Calculated properties

When anti-NiAs-type NbN (ε_biax = +2.4% in the (0001) plane, all other strains zero) is calculated with PET-MAD-S 1.6 (machine-learned potential), the elastic strain energy is 24.61 meV/atom and the mean in-plane stress σ_∥ (positive = tensile) is 14.81 GPa.

When ordered Ge0.2Si0.8 (Cm) ((100) biaxial strain, ε = +0.5%) is calculated with PBE0@PBE, the calculated min. direct gap is 2.142 eV.

We ran GGA-PBE on Mn2PtPd (Pmmm) (remark: not the ground state) and found that its average volume per atom is 15.2 A^3/atom.

When ordered Sn0.5Ge0.5O (Cm) is calculated with rev-vdW-DF2, the average volume per atom is 16.6 A^3/atom.

When SnGe (P-6m2) (+1% biaxial strain in the (11-20) plane) is calculated with GGA-PBEsol, the average volume per atom is 28.9 A^3/atom.

We ran WC on MnCoPdNi (Pmm2) ((010) biaxial strain, ε = +1%) and found that its net magnetization is 1.54 μB/atom.

When Cd2HgF6 (P-3m1) is calculated with SevenNet-l3i5 (machine-learned potential) (remark: without LO-TO splitting), the highest-frequency Γ mode without LO–TO splitting is 345 cm^-1.

When La2ScAlO6 (P4/mmm) is calculated with GGA-PBE, the electron band mass is 0.61 m0.